First-principles data

## MoRu3 (Pm-3m)
DFT-PBE results
elastic stiffness coefficient c<sub>44</sub>: 219.0 GPa
Voigt-Reuss-Hill Poisson ratio ν<sub>VRH</sub>: 0.275
longitudinal sound velocity v<sub>l</sub> (polycrystalline): 6.684 km/s
transverse acoustic velocity v<sub>T</sub> in polycrystalline form: 3.725 km/s
Θ<sub>D</sub> (elastic): 508.5 K

## LiRhSc<sub>2</sub> (Fm-3m, cubic)
DFT (r2SCAN) results
elastic stiffness coefficient c<sub>44</sub>: 20.81 GPa
Voigt-Reuss-Hill Poisson ratio ν<sub>VRH</sub>: 0.361
longitudinal sound velocity v<sub>l</sub> (polycrystalline): 5.178 km/s
transverse acoustic velocity v<sub>T</sub> in polycrystalline form: 2.416 km/s
Θ<sub>D</sub> (elastic): 311.9 K

## ordered SnTe<sub>0.5</sub>S<sub>0.5</sub> (P4/mmm, tetragonal)
DFT-PBE results
elastic stiffness coefficient c<sub>44</sub>: 15.27 GPa
Voigt-Reuss-Hill Poisson ratio ν<sub>VRH</sub>: 0.250
longitudinal sound velocity v<sub>l</sub> (polycrystalline): 3.796 km/s
transverse acoustic velocity v<sub>T</sub> in polycrystalline form: 2.191 km/s
Θ<sub>D</sub> (elastic): 234.8 K

## Pd
DFT-PBE results
elastic stiffness coefficient c<sub>44</sub>: 63.40 GPa
Voigt-Reuss-Hill Poisson ratio ν<sub>VRH</sub>: 0.383
longitudinal sound velocity v<sub>l</sub> (polycrystalline): 4.417 km/s
transverse acoustic velocity v<sub>T</sub> in polycrystalline form: 1.925 km/s
Θ<sub>D</sub> (elastic): 260.7 K
experimental value: C44 = 71.7 GPa (single crystal), Poisson's ratio = 0.39 (fcc), longitudinal speed of sound = 4540 m/s (fcc, 293 K), transverse speed of sound = 2.005 km/s (cubic, 0 K), Debye temperature = 275 K

## GeSb<sub>2</sub>S<sub>4</sub> (R-3m, rhombohedral)
SevenNet-l3i5 (machine-learned potential) results
elastic stiffness coefficient c<sub>44</sub>: 3.98 GPa
Voigt-Reuss-Hill Poisson ratio ν<sub>VRH</sub>: 0.326

## L12 YPd<sub>3</sub>
DFT (r2SCAN) results
elastic stiffness coefficient c<sub>44</sub>: 72.78 GPa
Voigt-Reuss-Hill Poisson ratio ν<sub>VRH</sub>: 0.313
longitudinal sound velocity v<sub>l</sub> (polycrystalline): 4.708 km/s
transverse acoustic velocity v<sub>T</sub> in polycrystalline form: 2.456 km/s
Θ<sub>D</sub> (elastic): 316.8 K
experimental value: Debye temperature = 312 K (polycrystal, calorimetric, low-temperature specific heat)

## Sb<sub>2</sub>S<sub>3</sub> (P-3m1, trigonal)
PET-OMat-S+D3(BJ) (machine-learned potential) results
elastic stiffness coefficient c<sub>44</sub>: 14.13 GPa
Voigt-Reuss-Hill Poisson ratio ν<sub>VRH</sub>: 0.314

## Li<sub>18</sub>Pb<sub>5</sub>Si<sub>3</sub> (P3m1, trigonal)
PET-OMat-S (machine-learned potential) results
elastic stiffness coefficient c<sub>44</sub>: 13.85 GPa
Voigt-Reuss-Hill Poisson ratio ν<sub>VRH</sub>: 0.269
longitudinal sound velocity v<sub>l</sub> (polycrystalline): 3.497 km/s
transverse acoustic velocity v<sub>T</sub> in polycrystalline form: 1.966 km/s
Θ<sub>D</sub> (elastic): 247.8 K

## In<sub>3</sub>ScO<sub>6</sub> (R3, rhombohedral)
MACE-MPA-0+D3(BJ) (machine-learned potential) results
elastic stiffness coefficient c<sub>44</sub>: 66.30 GPa

## Hg2SSe (R-3m)
PET-OMAD-S (machine-learned potential) results
elastic stiffness coefficient c<sub>44</sub>: 28.01 GPa
Voigt-Reuss-Hill Poisson ratio ν<sub>VRH</sub>: 0.363
longitudinal sound velocity v<sub>l</sub> (polycrystalline): 3.319 km/s
transverse acoustic velocity v<sub>T</sub> in polycrystalline form: 1.538 km/s
Θ<sub>D</sub> (elastic): 185.6 K

## Hf<sub>3</sub>Ti<sub>4</sub>N<sub>7</sub> (R-3m, rhombohedral)
PET-MAD-S 1.6 (machine-learned potential) results
elastic stiffness coefficient c<sub>44</sub>: 185.0 GPa
Voigt-Reuss-Hill Poisson ratio ν<sub>VRH</sub>: 0.253
longitudinal sound velocity v<sub>l</sub> (polycrystalline): 6.836 km/s
transverse acoustic velocity v<sub>T</sub> in polycrystalline form: 3.929 km/s
Θ<sub>D</sub> (elastic): 594.4 K

## La<sub>2</sub>FeAlO<sub>6</sub> (R-3, rhombohedral)
SevenNet-0 (machine-learned potential) results
elastic stiffness coefficient c<sub>44</sub>: 72.27 GPa
Voigt-Reuss-Hill Poisson ratio ν<sub>VRH</sub>: 0.291
longitudinal sound velocity v<sub>l</sub> (polycrystalline): 6.399 km/s
transverse acoustic velocity v<sub>T</sub> in polycrystalline form: 3.474 km/s
Θ<sub>D</sub> (elastic): 506.7 K